{"compound": "exchange reaction MoO2I2(g) + SiCl4(g) → MoO2ClI(g) + SiCl3I(g)", "method": "transition-state theory with Eckart tunneling on r2SCAN-D4//ωB97X-D3(BJ)", "remark": "not checked against measurements", "log10 of the high-pressure-limit rate constant (cm³ molecule⁻¹ s⁻¹) at 100 °C": -34.2, "log10 of the high-pressure-limit rate constant (cm³ molecule⁻¹ s⁻¹) at 200 °C": -30.2, "log10 of the high-pressure-limit rate constant (cm³ molecule⁻¹ s⁻¹) at 300 °C": -27.5, "log10 of the high-pressure-limit rate constant (cm³ molecule⁻¹ s⁻¹) at 400 °C": -25.6}